(S4)(AsF6)2 (space group P-1, No. 2) by r2SCAN+D4 => magnetic moment per atom 0.00 μ_B/atom
Na2Zn2Si2O7 (space group C2, No. 5) by r²SCAN => magnetic moment per atom 0.00 μ_B/atom
LuRu2Ge2 (space group I4/mmm, No. 139) by r²SCAN => magnetic moment per atom 0.00 μ_B/atom
YPdZnSi2 (space group I-4m2, No. 119) by r²SCAN => magnetic moment per atom 0.00 μ_B/atom
Li2EuSiS4 (space group I-42m, No. 121) by GGA-PBE => magnetic moment per atom 0.88 μ_B/atom
K2Li4UO6 (space group P-3m1, No. 164) by r²SCAN => magnetic moment per atom 0.00 μ_B/atom
SrZrO3 (space group Imma, No. 74) by r²SCAN => magnetic moment per atom 0.00 μ_B/atom
MgC2O4·2H2O (space group Fddd, No. 70) by r2SCAN+D3 => magnetic moment per atom 0.00 μ_B/atom
La7Ir3 (space group P6_3mc, No. 186) by r²SCAN => magnetic moment per atom 0.00 μ_B/atom
CoTaTe2 (space group P3m1, No. 156) by r2SCAN+rVV10 => magnetic moment per atom 0.00 μ_B/atom
K2Mn3S4 (space group Ibam) by r2SCAN+rVV10 => magnetic moment per atom 0.00 μ_B/atom
Rh3Tl2S2 (space group R-3m, No. 166) by r2SCAN+rVV10 => magnetic moment per atom 0.00 μ_B/atom
Zr2Pd2GaSb (space group R3m, No. 160) by r²SCAN => magnetic moment per atom 0.00 μ_B/atom
Cs2TlRhF6 (space group Fm-3m, No. 225) by r2SCAN+rVV10 => magnetic moment per atom 0.00 μ_B/atom
Cs2CrBr2Cl2 (space group Cmce) by GGA-PBE => magnetic moment per atom 0.57 μ_B/atom
NaMn2AsTe (space group I4_1md, No. 109) by r2SCAN+rVV10 => magnetic moment per atom 0.00 μ_B/atom
Hf2Re3Os (space group Ama2, No. 40) by r²SCAN => magnetic moment per atom 0.00 μ_B/atom
Ba3Y4O9 (space group R3, No. 146) by GGA-PBE => magnetic moment per atom 0.00 μ_B/atom
Zn2AlSbTe2 (space group Imm2, No. 44) by r2SCAN+rVV10 => magnetic moment per atom 0.00 μ_B/atom
BaCa2N2 (space group P-3m1) by r2SCANh => magnetic moment per atom 0.00 μ_B/atom
ZrPtSi (space group P-62m, No. 189) by r²SCAN => magnetic moment per atom 0.00 μ_B/atom
CaAuSi (space group Imm2) by r²SCAN => magnetic moment per atom 0.00 μ_B/atom
HB3O5 (space group Cmc2_1, No. 36) by GGA-PBE => magnetic moment per atom 0.00 μ_B/atom
Fe3Sb4O6F6 (space group R3m, No. 160) by r2SCAN+U => magnetic moment per atom 0.00 μ_B/atom